crystal	space group	case	functional	result
La2MgNi4Sb3	P-4m2	121Sb Mössbauer spectrum	r2SCAN meta-GGA	mean isomer shift δ with respect to InSb 2.30 mm/s
Y4GaBi	C2/c	-	r2SCAN meta-GGA	magnitude of the Y spin magnetic moment with spin-orbit coupling 0.30 μB; net spin magnetisation including spin-orbit coupling 2.81 μB per formula unit